Computed values

α-quartz germanium oxide, substitutional Al on the Ge site neighboring substitutional P on the Ge site, charge +1, spin 1/2, about C1 symmetry, nucleus: Ge with 4 O at 1.73 to 1.75 Å, 3.99 Å from the atom with the most spin; HSE06 hybrid DFT (remark: HSE06, which gave the structure, may spread the hole too far; the isotropic part lacks core polarization); germanium-73 hyperfine tensor eigenvalue closest to zero 3.17 MHz; principal HFCC A(⁷³Ge), intermediate in magnitude 3.46 MHz; ⁷³Ge principal hyperfine coupling constant (largest in magnitude) 3.57 MHz
germanium-I, substitutional Al neighboring substitutional S, at the measured lattice, charge 0, spin 1/2, about C3v symmetry, nucleus: Ge with 4 Ge at 2.45 Å, 3.92 Å from the atom with the most spin, mean of 6 alike; HSE06 hybrid DFT (remark: the cell is far too small for this state; sensitive to the k-mesh; rough, as it's sensitive to the k-mesh; the isotropic part lacks core polarization); germanium-73 hyperfine tensor eigenvalue closest to zero -18.3 MHz; principal HFCC A(⁷³Ge), intermediate in magnitude -18.8 MHz; ⁷³Ge principal hyperfine coupling constant (largest in magnitude) -20.1 MHz